Relaxed structures from a DFT study of these cases:
- a 2-atom Zn cluster on bare cubic TaN(100), distorted
- a single Zn adatom on bare cubic TaN(100), distorted
- a 3-atom Zn cluster on bare cubic TaN(100), distorted
- a 4-atom Zn cluster on bare cubic TaN(100), distorted
- a 5-atom Zn cluster on bare cubic TaN(100), distorted
- a 6-atom Zn cluster on bare cubic TaN(100), distorted

They can include metastable forms and reference structures, such as a clean host or a free molecule. Learned potentials proposed many of the starting structures, and made any amorphous part.

A slab (N48Ta48Zn4), relaxed in PBEsol with the first 32 atoms held:
100
Lattice="12.4087 0 0 0 12.4087 0 0 0 23.4" pbc="T T F"
N 0 0 2
N 3.102 0 2
N 6.204 0 2
N 9.307 0 2
Ta 1.551 1.551 2
Ta 4.653 1.551 2
Ta 7.755 1.551 2
Ta 10.858 1.551 2
N 0 3.102 2
N 3.102 3.102 2
N 6.204 3.102 2
N 9.307 3.102 2
Ta 1.551 4.653 2
Ta 4.653 4.653 2
Ta 7.755 4.653 2
Ta 10.858 4.653 2
N 0 6.204 2
N 3.102 6.204 2
N 6.204 6.204 2
N 9.307 6.204 2
Ta 1.551 7.755 2
Ta 4.653 7.755 2
Ta 7.755 7.755 2
Ta 10.858 7.755 2
N 0 9.306 2
N 3.102 9.306 2
N 6.204 9.306 2
N 9.307 9.306 2
Ta 1.551 10.858 2
Ta 4.653 10.858 2
Ta 7.755 10.858 2
Ta 10.858 10.858 2
Ta 2.945 0.012 4.145
Ta 9.149 0.012 4.122
N 4.645 1.376 4.1
N 10.852 1.385 4.127
N 1.56 1.726 4.117
N 7.753 1.726 4.063
Ta 9.458 3.095 4.112
N 1.555 4.478 4.114
N 7.761 4.494 4.119
N 4.634 4.829 4.115
N 10.856 4.82 4.131
Ta 2.933 6.204 4.143
Ta 9.16 6.202 4.137
N 4.635 7.585 4.119
N 10.856 7.588 4.122
N 1.561 7.928 4.111
N 7.758 7.923 4.124
Ta 3.26 9.307 4.138
Ta 9.446 9.312 4.14
N 1.562 10.692 4.118
N 7.763 10.694 4.132
N 4.646 11.033 4.106
N 10.846 11.025 4.123
Ta 0.113 0.011 4.215
Ta 6.335 0.011 4.22
Ta 3.268 3.095 4.151
Ta 6.075 3.092 4.196
Ta 12.282 3.095 4.234
Ta 0.12 6.195 4.207
Ta 6.322 6.2 4.219
Ta 6.092 9.319 4.22
Ta 12.293 9.313 4.21
Ta 1.492 1.543 6.204
N 9.288 3.117 6.246
Ta 10.951 4.589 6.25
Ta 1.497 4.654 6.204
Ta 4.698 4.683 6.2
Ta 7.683 7.713 6.211
Ta 1.483 7.758 6.206
Ta 4.724 7.754 6.209
Ta 10.933 7.798 6.206
Ta 1.476 10.84 6.204
Ta 4.665 10.784 6.193
Ta 10.936 10.761 6.232
Ta 7.661 1.467 6.256
Ta 4.74 1.588 6.293
Ta 10.955 1.628 6.288
Ta 7.682 4.756 6.258
Ta 7.681 10.911 6.281
N 9.361 12.391 6.256
N 3.124 3.114 6.41
N 6.223 3.17 6.428
N 3.076 6.213 6.427
N 9.323 6.221 6.378
N 3.103 9.283 6.438
N 9.308 9.287 6.385
N 3.071 12.396 6.39
N 6.095 12.34 6.469
N 12.393 12.396 6.546
N 0.077 3.112 6.635
N 12.394 6.201 6.582
N 6.222 9.308 6.592
N 6.165 6.223 6.659
N 0.034 9.287 6.669
Zn 8.927 0.164 8.423
Zn 9.034 2.849 8.386
Zn 6.393 1.786 8.731
Zn 8.22 1.507 10.421

A slab (N48Ta48Zn4), relaxed in PBEsol with the first 32 atoms held:
100
Lattice="12.4087 0 0 0 12.4087 0 0 0 23.4" pbc="T T F"
N 0 0 2
N 3.102 0 2
N 6.204 0 2
N 9.307 0 2
Ta 1.551 1.551 2
Ta 4.653 1.551 2
Ta 7.755 1.551 2
Ta 10.858 1.551 2
N 0 3.102 2
N 3.102 3.102 2
N 6.204 3.102 2
N 9.307 3.102 2
Ta 1.551 4.653 2
Ta 4.653 4.653 2
Ta 7.755 4.653 2
Ta 10.858 4.653 2
N 0 6.204 2
N 3.102 6.204 2
N 6.204 6.204 2
N 9.307 6.204 2
Ta 1.551 7.755 2
Ta 4.653 7.755 2
Ta 7.755 7.755 2
Ta 10.858 7.755 2
N 0 9.306 2
N 3.102 9.306 2
N 6.204 9.306 2
N 9.307 9.306 2
Ta 1.551 10.858 2
Ta 4.653 10.858 2
Ta 7.755 10.858 2
Ta 10.858 10.858 2
Ta 2.953 0.009 4.137
Ta 9.147 0.006 4.142
N 4.644 1.38 4.093
N 10.846 1.382 4.116
N 1.559 1.714 4.104
N 7.758 1.726 4.114
Ta 3.261 3.102 4.116
Ta 9.465 3.102 4.141
N 1.559 4.49 4.105
N 7.759 4.477 4.114
N 4.644 4.824 4.093
N 10.846 4.822 4.116
Ta 2.954 6.195 4.137
Ta 9.147 6.198 4.142
N 4.65 7.588 4.118
N 10.842 7.579 4.112
N 1.56 7.926 4.129
N 7.779 7.927 4.115
Ta 3.251 9.306 4.131
Ta 9.48 9.307 4.139
N 1.56 10.686 4.129
N 7.779 10.686 4.115
N 4.649 11.024 4.118
N 10.842 11.034 4.112
Ta 0.115 0.003 4.219
Ta 6.322 0.012 4.214
Ta 6.06 3.102 4.248
Ta 12.3 3.102 4.215
Ta 0.114 6.201 4.219
Ta 6.322 6.191 4.215
Ta 6.099 9.306 4.199
Ta 12.288 9.306 4.195
Ta 7.719 1.478 6.216
Ta 10.932 1.544 6.205
N 3.05 3.102 6.229
Ta 7.72 4.725 6.216
Ta 10.933 4.662 6.205
Ta 1.462 7.71 6.215
Ta 10.925 7.746 6.203
Ta 4.737 7.822 6.201
Ta 7.69 7.765 6.202
Ta 4.738 10.791 6.201
Ta 7.691 10.849 6.202
Ta 1.462 10.903 6.215
Ta 10.924 10.867 6.203
Ta 1.467 1.453 6.271
Ta 4.73 1.611 6.295
Ta 4.729 4.593 6.295
Ta 1.467 4.751 6.271
N 3.113 6.262 6.337
N 3.112 12.351 6.337
N 9.343 3.102 6.385
N 9.295 6.222 6.431
N 3.099 9.307 6.385
N 9.33 9.306 6.405
N 9.295 12.391 6.432
N 0.018 3.102 6.531
N 6.343 3.102 6.51
N 6.183 6.229 6.55
N 0.008 9.306 6.587
N 6.183 12.383 6.552
N 12.364 6.222 6.664
N 6.248 9.306 6.653
N 12.363 12.391 6.663
Zn 3.042 1.801 8.638
Zn 5.435 3.097 8.584
Zn 3.043 4.397 8.638
Zn 4.137 3.102 10.642

A slab (N48Ta48Zn4, net moment 0.3 μB), relaxed in r2SCAN+rVV10 with the first 32 atoms held:
100
Lattice="12.4087 0 0 0 12.4087 0 0 0 23.4" pbc="T T F"
N 0 0 2
N 3.102 0 2
N 6.204 0 2
N 9.307 0 2
Ta 1.551 1.551 2
Ta 4.653 1.551 2
Ta 7.755 1.551 2
Ta 10.858 1.551 2
N 0 3.102 2
N 3.102 3.102 2
N 6.204 3.102 2
N 9.307 3.102 2
Ta 1.551 4.653 2
Ta 4.653 4.653 2
Ta 7.755 4.653 2
Ta 10.858 4.653 2
N 0 6.204 2
N 3.102 6.204 2
N 6.204 6.204 2
N 9.307 6.204 2
Ta 1.551 7.755 2
Ta 4.653 7.755 2
Ta 7.755 7.755 2
Ta 10.858 7.755 2
N 0 9.306 2
N 3.102 9.306 2
N 6.204 9.306 2
N 9.307 9.306 2
Ta 1.551 10.858 2
Ta 4.653 10.858 2
Ta 7.755 10.858 2
Ta 10.858 10.858 2
Ta 9.155 -0.001 4.116
N 4.606 1.372 4.11
N 7.767 1.719 4.139
N 1.556 1.75 4.093
Ta 3.297 3.12 4.149
Ta 9.454 3.108 4.126
N 1.57 4.476 4.094
N 4.634 4.839 4.098
N 10.851 4.839 4.123
Ta 9.16 6.213 4.125
N 4.65 7.566 4.084
N 1.603 7.945 4.114
N 7.758 7.931 4.131
Ta 9.457 9.312 4.116
N 1.604 10.672 4.115
N 10.848 11.028 4.134
N 4.598 11.052 4.106
Ta 0.147 0 4.214
Ta 2.879 0.018 4.153
Ta 6.282 0.004 4.228
N 10.85 1.385 4.158
Ta 6.048 3.105 4.218
N 7.766 4.484 4.153
Ta 0.159 6.212 4.216
Ta 2.909 6.197 4.151
N 10.848 7.596 4.158
Ta 3.326 9.296 4.152
Ta 6.056 9.316 4.21
Ta 12.332 9.301 4.235
N 7.769 10.691 4.151
Ta 12.317 3.117 4.285
Ta 6.295 6.192 4.289
Ta 7.63 1.437 6.241
Ta 4.771 1.482 6.248
Ta 10.936 1.624 6.229
Ta 10.935 4.566 6.213
Ta 7.679 4.726 6.232
Ta 7.676 7.668 6.216
Ta 1.437 7.814 6.247
Ta 10.98 7.855 6.247
Ta 1.447 10.787 6.226
Ta 10.979 10.753 6.233
Ta 4.766 10.934 6.225
Ta 7.635 10.954 6.242
Ta 1.477 1.501 6.296
N 3.121 3.093 6.289
Ta 4.768 4.625 6.34
Ta 1.441 4.681 6.334
N 3.087 6.212 6.293
Ta 4.728 7.798 6.296
N 9.305 3.09 6.384
N 9.309 6.21 6.381
N 3.119 9.339 6.358
N 9.312 9.309 6.366
N 3.088 12.375 6.36
N 9.302 12.404 6.368
N 6.279 3.073 6.546
N 12.335 6.227 6.546
N 0.033 3.082 6.636
N 6.175 6.219 6.64
N 6.253 9.319 6.578
N 12.361 12.392 6.585
N 0.024 9.308 6.898
N 6.185 12.406 6.919
Zn 2.42 2.526 8.706
Zn 3.809 6.807 8.724
Zn 4.258 4.238 9.02
Zn 1.967 5.092 9.017

A slab (N48Ta48Zn4, net moment 0.1 μB), relaxed in RPBE with the first 32 atoms held:
100
Lattice="12.4087 0 0 0 12.4087 0 0 0 23.4" pbc="T T F"
N 0 0 2
N 3.102 0 2
N 6.204 0 2
N 9.307 0 2
Ta 1.551 1.551 2
Ta 4.653 1.551 2
Ta 7.755 1.551 2
Ta 10.858 1.551 2
N 0 3.102 2
N 3.102 3.102 2
N 6.204 3.102 2
N 9.307 3.102 2
Ta 1.551 4.653 2
Ta 4.653 4.653 2
Ta 7.755 4.653 2
Ta 10.858 4.653 2
N 0 6.204 2
N 3.102 6.204 2
N 6.204 6.204 2
N 9.307 6.204 2
Ta 1.551 7.755 2
Ta 4.653 7.755 2
Ta 7.755 7.755 2
Ta 10.858 7.755 2
N 0 9.306 2
N 3.102 9.306 2
N 6.204 9.306 2
N 9.307 9.306 2
Ta 1.551 10.858 2
Ta 4.653 10.858 2
Ta 7.755 10.858 2
Ta 10.858 10.858 2
N 1.548 1.723 4.132
N 1.558 4.492 4.137
N 4.646 4.814 4.137
N 4.656 7.583 4.131
Ta 2.92 0.013 4.201
N 4.621 1.383 4.157
N 10.851 1.401 4.175
N 7.769 1.705 4.185
Ta 3.255 3.111 4.193
Ta 9.435 3.112 4.179
N 7.746 4.49 4.166
N 10.867 4.817 4.166
Ta 2.949 6.195 4.193
Ta 9.178 6.194 4.178
N 10.844 7.601 4.185
N 1.583 7.923 4.157
N 7.762 7.904 4.175
Ta 3.284 9.293 4.201
Ta 9.439 9.313 4.17
N 1.581 10.69 4.158
N 7.758 10.7 4.179
N 4.623 11.025 4.158
N 10.855 11.014 4.179
Ta 9.173 12.401 4.17
Ta 0.124 0.005 4.283
Ta 6.284 0.002 4.263
Ta 6.069 3.099 4.287
Ta 12.326 3.112 4.338
Ta 0.135 6.207 4.286
Ta 6.286 6.194 4.337
Ta 6.08 9.301 4.283
Ta 12.329 9.304 4.263
Ta 4.756 1.494 6.326
Ta 7.652 1.456 6.325
Ta 10.925 1.603 6.307
Ta 10.902 4.598 6.302
Ta 7.71 4.707 6.302
Ta 7.687 7.703 6.307
Ta 1.448 7.812 6.325
Ta 10.96 7.851 6.325
Ta 1.456 10.809 6.313
Ta 10.96 10.784 6.321
Ta 4.748 10.906 6.314
Ta 7.653 10.93 6.321
Ta 1.496 1.522 6.397
N 3.117 3.087 6.397
Ta 4.733 4.606 6.419
Ta 1.471 4.7 6.419
N 3.087 6.219 6.398
Ta 4.708 7.784 6.397
N 9.297 3.084 6.5
N 9.316 6.222 6.499
N 3.115 9.337 6.477
N 9.302 9.317 6.481
N 3.088 12.377 6.477
N 9.311 12.398 6.48
N 0.008 3.102 6.729
N 6.271 3.076 6.664
N 6.196 6.204 6.729
N 12.341 6.23 6.664
N 6.24 9.314 6.714
N 12.372 12.401 6.714
N 0.013 9.314 6.99
N 6.191 12.401 6.99
Zn 2.293 2.39 9.045
Zn 3.916 6.915 9.046
Zn 4.287 4.162 9.222
Zn 1.923 5.142 9.219

A slab (N48Ta48Zn4, net moment 0.4 μB), relaxed in r2SCAN+rVV10 with the first 32 atoms held:
100
Lattice="12.4087 0 0 0 12.4087 0 0 0 23.4" pbc="T T F"
N 0 0 2
N 3.102 0 2
N 6.204 0 2
N 9.307 0 2
Ta 1.551 1.551 2
Ta 4.653 1.551 2
Ta 7.755 1.551 2
Ta 10.858 1.551 2
N 0 3.102 2
N 3.102 3.102 2
N 6.204 3.102 2
N 9.307 3.102 2
Ta 1.551 4.653 2
Ta 4.653 4.653 2
Ta 7.755 4.653 2
Ta 10.858 4.653 2
N 0 6.204 2
N 3.102 6.204 2
N 6.204 6.204 2
N 9.307 6.204 2
Ta 1.551 7.755 2
Ta 4.653 7.755 2
Ta 7.755 7.755 2
Ta 10.858 7.755 2
N 0 9.306 2
N 3.102 9.306 2
N 6.204 9.306 2
N 9.307 9.306 2
Ta 1.551 10.858 2
Ta 4.653 10.858 2
Ta 7.755 10.858 2
Ta 10.858 10.858 2
Ta 2.917 0.007 4.146
Ta 9.154 0.008 4.11
N 4.639 1.359 4.099
N 10.856 1.373 4.14
N 1.571 1.736 4.145
N 7.751 1.729 4.064
Ta 9.465 3.089 4.104
N 1.561 4.447 4.107
N 7.773 4.496 4.134
N 4.599 4.836 4.135
Ta 2.883 6.193 4.143
Ta 9.155 6.214 4.124
N 4.602 7.574 4.112
N 10.862 7.577 4.145
N 1.587 7.935 4.124
Ta 3.295 9.32 4.143
Ta 9.447 9.296 4.122
N 1.582 10.679 4.115
N 10.848 11.015 4.14
N 4.653 11.057 4.114
Ta 0.133 0.006 4.226
Ta 3.306 3.086 4.154
Ta 6.058 3.101 4.191
N 10.849 4.817 4.161
Ta 0.13 6.187 4.219
Ta 6.296 6.201 4.246
N 7.746 7.925 4.162
Ta 6.079 9.32 4.25
Ta 12.314 9.302 4.241
N 7.762 10.69 4.157
Ta 6.335 0.018 4.28
Ta 12.282 3.088 4.286
Ta 1.477 1.55 6.225
N 9.275 3.113 6.228
Ta 1.482 4.651 6.207
Ta 4.75 4.752 6.229
Ta 4.763 7.709 6.226
Ta 1.452 7.826 6.236
Ta 10.973 7.847 6.242
Ta 1.435 10.786 6.223
Ta 4.656 10.762 6.207
N 9.374 12.39 6.235
Ta 7.655 1.441 6.278
Ta 4.801 1.576 6.344
Ta 10.969 1.664 6.326
Ta 10.965 4.547 6.289
Ta 7.652 4.79 6.29
Ta 7.655 7.679 6.25
Ta 10.972 10.727 6.272
Ta 7.671 10.966 6.326
N 3.14 3.117 6.367
N 6.233 3.181 6.427
N 3.068 6.213 6.398
N 9.319 6.22 6.352
N 3.109 9.271 6.446
N 9.315 9.284 6.36
N 3.061 12.395 6.363
N 6.066 12.32 6.548
N 12.382 6.203 6.584
N 6.241 9.317 6.615
N 12.388 12.393 6.554
N 0.113 3.113 6.726
N 6.173 6.229 6.864
N 0.027 9.29 6.892
Zn 9.028 0.158 8.399
Zn 9.037 2.837 8.383
Zn 6.34 1.875 8.751
Zn 8.197 1.433 10.372

A slab (N48Ta48Zn4), relaxed in RPBE with the first 32 atoms held:
100
Lattice="12.4087 0 0 0 12.4087 0 0 0 23.4" pbc="T T F"
N 0 0 2
N 3.102 0 2
N 6.204 0 2
N 9.307 0 2
Ta 1.551 1.551 2
Ta 4.653 1.551 2
Ta 7.755 1.551 2
Ta 10.858 1.551 2
N 0 3.102 2
N 3.102 3.102 2
N 6.204 3.102 2
N 9.307 3.102 2
Ta 1.551 4.653 2
Ta 4.653 4.653 2
Ta 7.755 4.653 2
Ta 10.858 4.653 2
N 0 6.204 2
N 3.102 6.204 2
N 6.204 6.204 2
N 9.307 6.204 2
Ta 1.551 7.755 2
Ta 4.653 7.755 2
Ta 7.755 7.755 2
Ta 10.858 7.755 2
N 0 9.306 2
N 3.102 9.306 2
N 6.204 9.306 2
N 9.307 9.306 2
Ta 1.551 10.858 2
Ta 4.653 10.858 2
Ta 7.755 10.858 2
Ta 10.858 10.858 2
N 4.658 1.381 4.145
N 7.748 1.719 4.11
N 4.666 11.04 4.148
Ta 2.953 0.012 4.194
Ta 9.172 0.013 4.162
N 10.86 1.388 4.175
N 1.557 1.714 4.167
Ta 3.265 3.087 4.203
Ta 9.447 3.089 4.157
N 1.554 4.471 4.16
N 7.769 4.51 4.174
N 4.611 4.818 4.162
N 10.848 4.809 4.195
Ta 2.915 6.197 4.195
Ta 9.175 6.215 4.178
N 4.612 7.593 4.167
N 10.858 7.603 4.186
N 1.575 7.921 4.157
N 7.749 7.912 4.188
Ta 3.263 9.319 4.189
Ta 9.424 9.305 4.179
N 1.575 10.704 4.164
N 7.753 10.712 4.185
N 10.846 11.005 4.177
Ta 0.113 0 4.271
Ta 6.333 0.024 4.342
Ta 6.08 3.103 4.258
Ta 12.296 3.093 4.309
Ta 0.111 6.194 4.265
Ta 6.284 6.206 4.274
Ta 6.095 9.318 4.297
Ta 12.325 9.309 4.279
Ta 1.472 1.578 6.306
N 9.28 3.115 6.328
Ta 1.482 4.625 6.306
Ta 4.74 4.745 6.309
Ta 4.745 7.707 6.329
Ta 7.655 7.682 6.332
Ta 1.461 7.814 6.321
Ta 10.96 7.837 6.326
Ta 10.965 10.746 6.348
Ta 1.454 10.785 6.317
Ta 4.663 10.764 6.295
N 9.375 12.392 6.328
Ta 7.676 1.455 6.379
Ta 4.734 1.566 6.396
Ta 10.959 1.645 6.386
Ta 10.958 4.575 6.363
Ta 7.652 4.772 6.371
Ta 7.688 10.915 6.399
N 3.133 3.121 6.496
N 6.218 3.159 6.541
N 3.064 6.212 6.505
N 9.326 6.219 6.453
N 9.304 9.285 6.468
N 3.06 12.395 6.463
N 3.113 9.273 6.564
N 6.084 12.328 6.629
N 12.392 6.205 6.7
N 12.402 12.396 6.661
N 6.223 9.302 6.75
N 0.07 3.114 6.876
N 6.176 6.223 6.99
N 0.021 9.291 7
Zn 8.813 0.073 8.721
Zn 9.01 2.867 8.682
Zn 6.213 1.703 8.978
Zn 8.103 1.48 10.827

A slab (N48Ta48Zn5), relaxed in PBEsol with the first 32 atoms held:
101
Lattice="12.4087 0 0 0 12.4087 0 0 0 23.4" pbc="T T F"
N 0 0 2
N 3.102 0 2
N 6.204 0 2
N 9.307 0 2
Ta 1.551 1.551 2
Ta 4.653 1.551 2
Ta 7.755 1.551 2
Ta 10.858 1.551 2
N 0 3.102 2
N 3.102 3.102 2
N 6.204 3.102 2
N 9.307 3.102 2
Ta 1.551 4.653 2
Ta 4.653 4.653 2
Ta 7.755 4.653 2
Ta 10.858 4.653 2
N 0 6.204 2
N 3.102 6.204 2
N 6.204 6.204 2
N 9.307 6.204 2
Ta 1.551 7.755 2
Ta 4.653 7.755 2
Ta 7.755 7.755 2
Ta 10.858 7.755 2
N 0 9.306 2
N 3.102 9.306 2
N 6.204 9.306 2
N 9.307 9.306 2
Ta 1.551 10.858 2
Ta 4.653 10.858 2
Ta 7.755 10.858 2
Ta 10.858 10.858 2
N 1.538 10.688 4.039
N 4.637 1.388 4.126
N 10.839 1.381 4.116
N 1.575 1.732 4.113
N 7.777 1.713 4.118
N 1.548 4.488 4.118
N 7.761 4.479 4.108
N 4.653 4.821 4.122
N 10.848 4.821 4.118
N 4.649 7.59 4.124
N 10.831 7.582 4.118
N 1.564 7.918 4.119
N 7.759 7.929 4.114
Ta 3.256 9.317 4.111
N 7.743 10.687 4.118
N 4.656 11.026 4.125
N 10.875 11.026 4.092
Ta 2.951 12.403 4.141
Ta 0.154 0.021 4.154
Ta 3.24 3.1 4.159
Ta 6.085 3.095 4.196
Ta 9.466 3.098 4.16
Ta 12.289 3.084 4.216
Ta 0.119 6.213 4.209
Ta 2.957 6.208 4.152
Ta 6.321 6.217 4.196
Ta 9.145 6.201 4.15
Ta 6.065 9.306 4.23
Ta 9.451 9.316 4.17
Ta 12.282 9.296 4.188
Ta 6.319 12.404 4.202
Ta 9.161 12.395 4.157
Ta 4.741 1.645 6.239
Ta 7.696 1.563 6.208
Ta 4.728 4.605 6.213
Ta 7.7 4.643 6.205
Ta 1.489 4.699 6.207
Ta 10.901 4.653 6.209
Ta 7.724 7.745 6.206
Ta 10.87 7.72 6.211
N 3.039 9.302 6.218
Ta 10.836 10.774 6.236
Ta 1.52 10.937 6.218
Ta 7.711 10.855 6.205
N 3.164 0.043 6.295
Ta 1.466 1.524 6.297
Ta 10.917 1.601 6.26
Ta 1.468 7.672 6.266
Ta 4.704 7.849 6.302
Ta 4.744 10.77 6.3
N 12.309 12.384 6.322
N 9.277 0.008 6.406
N 3.1 3.118 6.414
N 3.113 6.191 6.388
N 6.201 -0.001 6.533
N 9.311 3.111 6.453
N 9.278 6.182 6.461
N 9.297 9.275 6.485
N 12.385 9.271 6.465
N 0.016 3.139 6.557
N 6.185 6.215 6.553
N 12.362 6.183 6.629
N 6.291 9.291 6.599
N 6.246 3.121 6.66
Zn 3.196 9.375 8.396
Zn 2.924 12.062 8.386
Zn 0.223 12.396 8.496
Zn 0.689 9.83 8.603
Zn 1.677 11.275 10.352

A slab (N48Ta48Zn5), relaxed in PBEsol with the first 32 atoms held:
101
Lattice="12.4087 0 0 0 12.4087 0 0 0 23.4" pbc="T T F"
N 0 0 2
N 3.102 0 2
N 6.204 0 2
N 9.307 0 2
Ta 1.551 1.551 2
Ta 4.653 1.551 2
Ta 7.755 1.551 2
Ta 10.858 1.551 2
N 0 3.102 2
N 3.102 3.102 2
N 6.204 3.102 2
N 9.307 3.102 2
Ta 1.551 4.653 2
Ta 4.653 4.653 2
Ta 7.755 4.653 2
Ta 10.858 4.653 2
N 0 6.204 2
N 3.102 6.204 2
N 6.204 6.204 2
N 9.307 6.204 2
Ta 1.551 7.755 2
Ta 4.653 7.755 2
Ta 7.755 7.755 2
Ta 10.858 7.755 2
N 0 9.306 2
N 3.102 9.306 2
N 6.204 9.306 2
N 9.307 9.306 2
Ta 1.551 10.858 2
Ta 4.653 10.858 2
Ta 7.755 10.858 2
Ta 10.858 10.858 2
Ta 0.141 -0.001 4.135
N 4.663 1.369 4.106
N 10.857 1.395 4.093
N 1.534 1.705 4.108
N 7.74 1.734 4.101
Ta 12.252 3.103 4.118
N 1.55 4.489 4.124
N 7.742 4.478 4.117
N 4.657 4.821 4.113
N 10.856 4.829 4.122
Ta 0.151 6.199 4.147
Ta 6.36 6.203 4.134
N 4.668 7.591 4.112
N 10.858 7.584 4.114
N 1.549 7.929 4.12
N 7.745 7.926 4.111
Ta 12.257 9.313 4.146
N 1.542 10.684 4.122
N 7.753 10.683 4.101
N 4.664 11.034 4.113
N 10.85 11.019 4.091
Ta 2.969 0 4.222
Ta 9.171 0.005 4.162
Ta 3.208 3.087 4.211
Ta 6.043 3.096 4.154
Ta 9.441 3.095 4.22
Ta 2.983 6.202 4.211
Ta 9.181 6.198 4.215
Ta 3.229 9.319 4.205
Ta 6.054 9.318 4.153
Ta 9.433 9.326 4.234
Ta 6.373 12.406 4.153
Ta 7.792 1.53 6.238
Ta 4.616 1.562 6.192
Ta 4.592 4.669 6.199
Ta 7.788 4.688 6.198
Ta 1.626 7.718 6.204
Ta 7.804 7.742 6.199
Ta 4.588 7.751 6.206
Ta 10.794 7.783 6.198
Ta 4.597 10.83 6.202
Ta 1.618 10.931 6.246
N 9.378 0.001 6.321
N 12.393 0.009 6.281
Ta 1.665 1.483 6.306
Ta 10.781 1.661 6.3
N 0.038 3.094 6.251
Ta 10.784 4.614 6.254
Ta 1.612 4.735 6.276
Ta 10.827 10.738 6.299
Ta 7.794 10.888 6.273
N 6.178 3.115 6.427
N 6.209 6.214 6.443
N 12.403 6.23 6.38
N 0.033 9.27 6.376
N 6.186 9.301 6.434
N 6.195 12.403 6.389
N 3.114 3.117 6.515
N 9.211 3.145 6.526
N 3.135 6.217 6.65
N 9.318 6.204 6.585
N 3.084 9.306 6.587
N 9.257 9.271 6.561
N 3.193 12.392 6.58
Zn 0.173 3.342 8.416
Zn 9.054 12.266 8.507
Zn 0.855 0.892 8.88
Zn 11.509 11.534 8.858
Zn 10.809 1.618 9.037

A slab (N48Ta48Zn5), relaxed in PBEsol with the first 32 atoms held:
101
Lattice="12.4087 0 0 0 12.4087 0 0 0 23.4" pbc="T T F"
N 0 0 2
N 3.102 0 2
N 6.204 0 2
N 9.307 0 2
Ta 1.551 1.551 2
Ta 4.653 1.551 2
Ta 7.755 1.551 2
Ta 10.858 1.551 2
N 0 3.102 2
N 3.102 3.102 2
N 6.204 3.102 2
N 9.307 3.102 2
Ta 1.551 4.653 2
Ta 4.653 4.653 2
Ta 7.755 4.653 2
Ta 10.858 4.653 2
N 0 6.204 2
N 3.102 6.204 2
N 6.204 6.204 2
N 9.307 6.204 2
Ta 1.551 7.755 2
Ta 4.653 7.755 2
Ta 7.755 7.755 2
Ta 10.858 7.755 2
N 0 9.306 2
N 3.102 9.306 2
N 6.204 9.306 2
N 9.307 9.306 2
Ta 1.551 10.858 2
Ta 4.653 10.858 2
Ta 7.755 10.858 2
Ta 10.858 10.858 2
N 4.65 1.388 4.102
N 10.856 1.384 4.081
N 1.553 1.727 4.068
N 7.765 1.736 4.112
Ta 3.252 3.094 4.138
N 1.558 4.496 4.096
N 7.765 4.485 4.111
N 4.644 4.828 4.112
N 10.845 4.837 4.108
Ta 2.944 6.207 4.145
N 4.646 7.589 4.117
N 10.848 7.587 4.112
N 1.556 7.934 4.115
N 7.769 7.934 4.114
Ta 3.243 9.319 4.148
Ta 9.463 9.312 4.139
N 1.556 10.694 4.097
N 7.769 10.699 4.116
N 4.649 11.035 4.107
N 10.852 11.043 4.107
Ta 0.145 0.018 4.228
Ta 2.941 0.014 4.152
Ta 6.322 0.022 4.213
Ta 9.16 0.022 4.156
Ta 6.075 3.097 4.216
Ta 9.472 3.098 4.152
Ta 12.283 3.099 4.199
Ta 0.13 6.201 4.221
Ta 6.329 6.206 4.198
Ta 9.147 6.21 4.15
Ta 6.088 9.313 4.197
Ta 12.29 9.328 4.213
Ta 7.706 1.532 6.201
Ta 4.734 4.611 6.204
Ta 7.7 4.672 6.197
Ta 10.892 4.661 6.196
Ta 1.488 7.716 6.204
Ta 7.692 7.745 6.204
Ta 4.73 7.788 6.198
Ta 10.907 7.758 6.196
Ta 4.72 10.792 6.198
Ta 10.878 10.797 6.197
Ta 7.689 10.856 6.2
Ta 1.513 1.467 6.302
Ta 4.748 1.604 6.298
Ta 10.891 1.594 6.297
N 3.109 3.131 6.303
Ta 1.487 4.745 6.288
Ta 1.488 10.899 6.311
N 3.163 12.37 6.308
N 0.018 3.134 6.413
N 9.305 3.122 6.417
N 3.122 6.223 6.391
N 9.283 6.213 6.445
N 3.111 9.287 6.395
N 9.305 9.289 6.438
N 9.277 12.393 6.411
N 12.305 12.369 6.442
N 6.264 3.116 6.599
N 6.19 6.206 6.597
N 12.361 6.225 6.599
N 0.009 9.293 6.557
N 6.236 9.296 6.633
N 6.196 12.393 6.553
Zn 3.484 1.639 8.739
Zn 1.612 3.497 8.745
Zn 12.082 1.609 8.774
Zn 1.639 12.104 8.772
Zn 1.603 1.577 10.382
